When one impact of a neutral 5 eV Cl atom on bare Mo(110) (incident along the normal, on a line that passes 0.87 Å from Mo at the top and 0.84 Å from Mo 2.1 Å below the top, slab at 0 K) is calculated with PBEsol on r²SCAN geometries (remark: not checked against measurements; one trajectory, not a mean), the net energy change after the Cl impact: relaxed slab with the Cl plus whatever left it at rest, minus pristine slab plus free Cl is -4.64 eV.
We ran r²SCAN+rVV10 on r²SCAN geometries on one impact of a neutral 50 eV Ar atom on β-Si3N4(0001) with 6.0 NH2 and 6.0 NH per nm², after 4.0 exchanges per nm² of NH2 for F (incident along the normal, aimed at a point 0.1 Å from the highest Si atom, on a line that passes 0.54 Å from H 0.8 Å above the top and 0.95 Å from N at the top, slab at 0 K) (remark: not checked against measurements; a longer run might end differently; one trajectory, not a mean) and found that its net energy change of the relaxed slab plus any departed species at rest, relative to the pristine slab and the free projectile is 6.27 eV.
When one impact of a neutral 25 eV Ar atom on SiO2(101) (α-cristobalite) with a surface F density of 4.9 nm⁻² (normal incidence at 0 K, aimed 0.1 Å off the highest Si, the path missing an F 1.3 Å above the top by 0.72 Å and an Si 0.1 Å below the top by 0.10 Å) is calculated with r2SCAN (remark: not checked against measurements; one trajectory, not a mean), the net energy change of the relaxed slab plus any departed species at rest, relative to the pristine slab and the free projectile is 4.04 eV.
We ran r2SCAN on one impact of a neutral 75 eV Ar atom on fluorinated monoclinic HfO2(-111) at a coverage of 18.3 F nm⁻² (along the surface normal, aimed 0.1 Å off the outermost atom (F), line of flight 0.08 Å from F located 1.8 Å above the top and 0.69 Å from Hf at the top, substrate at 0 K) (remark: not checked against measurements; one trajectory, not a mean) and found that its net energy change of the relaxed slab plus any departed species at rest, relative to the pristine slab and the free projectile is 8.16 eV.